Calculations on Bi$_2$TeO$_5$(100) [Aem2] grown on BiOCl(001) [P4/nmm] with r²SCAN+rVV10 with HSE06 band edges yield a valence offset (film less substrate) of 2.18 eV and a conduction offset (film less substrate) of 1.90 eV.
With r²SCAN+rVV10, we obtain for NbN(100) [Fm-3m] on a GeS(100) [Pnma] substrate (remark: this method failed a lab check: work of separation) a work of separation of 0.919 J/m².
Calculations on a TiN(100) [Fm-3m] contact to InGaO$_3$(11-20) [P6$_3$/mmc] with r²SCAN+rVV10 with HSE06 band edges (remark: this method failed a lab check: a barrier's change between two metals on one substrate) yield an electron barrier of -0.0672 eV and a hole barrier of 3.36 eV.
Calculations on Fm-3m Au(100) on P-421m BaTe3(001), fit 3 with r²SCAN+rVV10 with HSE06 band edges (remark: this method failed a lab check: a barrier's change between two metals on one substrate) yield an electron barrier of 0.292 eV and a hole barrier of 1.09 eV.
Calculations on RhTe(10-10) [P6$_3$/mmc] on a RbAu(110) [Pm-3m] substrate with r²SCAN+rVV10 yield a shortest distance across of 2.74 Å and an interface dipole of 2.21 eV.
With r²SCAN+rVV10, we obtain for Pt(100) [Fm-3m] on a KNiF$_3$(100) [Pm-3m] substrate (remark: this method failed a lab check: work of separation) a work of separation of 1.01 J/m².
With r²SCAN+rVV10, we obtain for R-3 TiNb3O6(10-11) on F-43m GaP(110) a work of separation of 0.917 J/m², a shortest distance across of 1.97 Å and an interface dipole of -0.977 eV.
With r²SCAN+rVV10, we obtain for RuIn$_3$(001) [P4$_2$/mnm] on an YN(100) [Fm-3m] substrate a work of separation of 1.43 J/m², a shortest distance across of 2.29 Å and an interface dipole of 1.31 eV.
Calculations on a Zn(0001) [P6$_3$/mmc] contact to AlInN$_2$(110) [Pmc2$_1$] [wurtzite (10-10)] with r²SCAN+rVV10 with HSE06 band edges (remark: this method failed a lab check: a barrier's change between two metals on one substrate) yield an electron barrier of 0.332 eV and a hole barrier of 2.18 eV.
Calculations on Fm-3m Rh(100) on I4/mmm Ba4As2O(001) with r²SCAN+rVV10 yield a shortest distance across of 2.56 Å and an interface dipole of 2.96 eV.
Calculations on Pnma LaAsTe(100) on R-3 MgTiO3(0001), fit 2 with r²SCAN+rVV10 yield a work of separation of 1.38 J/m², a shortest distance across of 2.42 Å and an interface dipole of -0.0454 eV.
Calculations on trigonal HgY$_3$Te$_2$ (P-3m1, No. 164) (partner: MgO(001), face: (0 0 1)) with r²SCAN+rVV10 yield a work of adhesion to MgO(001) by r2SCAN+rVV10 of 0.72 J/m² and a wetting ratio with MgO(001) by r2SCAN+rVV10 of 0.32.
With r²SCAN+rVV10 with HSE06 band edges, we obtain for ZnIn$_2$Se$_4$(100) [I-4] grown on Cu$_2$HgGeS$_4$(001) [I-42m] a valence offset (film less substrate) of -1.73 eV and a conduction offset (film less substrate) of -1.00 eV.
With r²SCAN+rVV10 with HSE06 band edges, we obtain for CuSbS$_2$(001) [Pnma] grown on TaON(111) [P2$_1$/c] a valence offset (film less substrate) of 1.64 eV and a conduction offset (film less substrate) of 0.206 eV.
With r²SCAN+rVV10, we obtain for Cr$_2$AlC(0001) [P6$_3$/mmc] on a BAs(110) [F-43m] substrate a shortest distance across of 2.03 Å and an interface dipole of -0.267 eV.
With r²SCAN+rVV10, we obtain for GaP(110) [F-43m] on a Ge$_2$Sb$_2$Te$_5$(0001) [P-3m1] substrate a work of separation of 0.299 J/m², a shortest distance across of 3.45 Å and an interface dipole of 0.273 eV.